DFT results

| formula | symmetry | expt. | functional | result |
|---|---|---|---|---|
| anatase (O₂Ti) | - | static permittivity 31 (anatase, 298 K, at 1 MHz) | hybrid DFT (HSE06) | static k value 42.2 |
| LiN₄TiVZn | Pc, no. 7 | - | DFT (r2SCAN) | E_form -1.04 eV/atom |